Mg2Cd2SeTe3 (Amm2) by DFT (PBE) → average volume per atom 33.5 Å^3/atom
HfTi3N4 (Cmmm), +2% biaxial strain in the (001) plane by GFN1-xTB (tight binding) → average volume per atom 9.6 Å^3/atom
B₄SbP₃ (P4̄3m), +2% isotropic strain within the (110) plane by DFT (PBE) → mass density 3.908 g/cm3, average distance from each atom to its closest neighbor 2.042 Å, shortest B nearest-neighbour distance 2.018 Å, longest B bond length in the first coordination shell 2.212 Å, relative change in the (110) interplanar spacing -0.505 %
BiTaC₂ (R3m) by PBE+D3(BJ) → formation energy per atom 0.71 eV atom⁻¹
ZnNiPCl (I-4m2), at 3 GPa by DFT (LDA) → density of states within about 0.2 eV of the Fermi energy 0.552 states/eV per atom
Ag₂MnSnS₄ (I4̄2m), +2% biaxial strain in (001), no Poisson relaxation by revPBE (remark: doubtful) → density of states within about 0.2 eV of the Fermi energy 0.048 states/eV per atom, degree of spin polarisation around EF 21.03 %
TaNbCN (Pm) by PW91 → average volume per atom 11.3 Å^3/atom
L10 MnGa (P4/mmm) by CHGNet 0.3.0 (machine-learned potential) → lowest ω_opt(Γ) (< 0 if imaginary) 112.9 cm^-1